When trigonal ZnGeO3 (P3_112, trigonal) is calculated with HSE06 hybrid DFT, the smallest vertical energy difference, up to 5 eV, between the electron band and the next band near the conduction band edge in HSE06 is 1.12 eV.
We ran HSE06 hybrid DFT on rhombohedral YAuO2 (R-3m, rhombohedral) and found that its smallest vertical energy difference, up to 5 eV, between the electron band and the next band near the conduction band edge in HSE06 is 2.11 eV.